Computed values

According to DFT-r2SCAN, Mg on Zr's site next to Y on Zr's site in monoclinic ZrO2 (space group P21/c) (charge -1, atom: Mg with 7 O at 2.04 to 2.30 Å, part of the defect) has a net Bader charge on Mg in the ground state of 1.71 e.
At the DFT-r2SCAN level, Mg_i in a-C:H with 36 at.% H (charge +1, mean over cells' lowest sites) (remark: the glass is a bond-switching model; charge or spin leaves the guest in some cells) shows a Q_B(Mg) of 1.68 e and a N↑ − N↓ of 1 μB.
At the DFT-r2SCAN level, the Mg-Si pair (Mg_Ga–Si_Ga) in monoclinic gallia (charge 0, on the Ga site with 6 O at 1.94 to 2.07 Å and the Ga site with 4 O at 1.84 to 1.87 Å, atom: Mg with 6 O at 2.00 to 2.12 Å, part of the defect) shows a net Bader charge on Mg in the ground state of 1.69 e.
At the DFT-r2SCAN level, diffusion of interstitial Mg in TiTaN2 (space group I41/amd, #141) (an ordered alloy) shows a Bader atomic charge of magnesium in the transition-state configuration of 1.63 e, a transition-state magnesium magnetic moment of 0 μB, a relaxation volume ΔV_rel at the transition state of 21.0 Å^3, a minimum Mg-N distance at the transition state of 1.85 angstrom, a minimum Mg-Ti distance at the transition state of 2.15 angstrom and a minimum Mg-Ta distance at the transition state of 2.40 angstrom.
According to DFT-r2SCAN, amorphous ZrO2 with one added Mg atom (charge +2, mean over cells) (remark: a learned potential made the glass) has a QTAIM charge of Mg at the start of migration of 1.76 e, a net spin moment at the initial site of the migration path of 0.0 μB, a minimum Mg–neighbour separation at the beginning of the migration path of 1.99 angstrom and a host strain energy at the start of the migration path of 2.14 eV.
According to DFT-r2SCAN, Mg migration by the vacancy mechanism in W2C (space group P-31m) (on W's site, paired with a vacancy of W) has a Bader atomic charge of magnesium in the transition-state configuration of 1.66 e, a transition-state magnesium magnetic moment of 0 μB, a relaxation volume ΔV_rel at the transition state of -5.9 Å^3 and a minimum Mg-C distance at the transition state of 2.16 angstrom.
According to DFT-r2SCAN, amorphous W64B20N16 with one added Mg atom (relaxed from the largest voids, mean over sites) (remark: a learned potential made the glass) has a Bader charge of Mg at the saddle point of the lowest-barrier hop of 1.62 e, a Bader volume of Mg at the transition state of the easiest hop of 4.7 Å^3, an atomic magnetic moment of Mg at the saddle of the minimum-barrier hop of 0 μB and a distance between Mg and the closest neighboring atom at the saddle point of the lowest-barrier jump of 2.01 angstrom.